Computed values

With LAK with a full core hole on r2SCAN geometries, we obtain for an O atom (neighbours Zn at 1.94 Å (which has 3 O), Zn at 2.06 Å (3 O), In at 2.20 Å (5 O), In at 2.21 Å (5 O); 2.78 Å from the defect) at an O vacancy (charge +2; the missing O was bonded to 1 In and 3 Zn; nearest metals In at 2.0 Å, Zn at 2.0 Å, Zn at 2.3 Å, Zn at 3.1 Å and Zn at 3.2 Å) in amorphous InGaZnO4 of low density (4.75 g/cm³) (1 eV broadening, energy scale calibrated to ZnO's measured peak) (remark: such values missed their lab check; a learned potential made the glass) an onset energy of the oxygen K-edge NEXAFS spectrum at the 0.25 Mb level of 531.76 eV, an E$_{centroid}$ (O K-edge XAS, 528–548 eV) of 538.24 eV, an E$_{peak}$ (O K-edge XAS, peak 1 of 3) of 533.3 eV, an energy position of oxygen K-edge XANES peak 2 of 3 of 536.1 eV and an E$_{peak}$ (O K-edge absorption, peak 3 of 3) of 544.1 eV.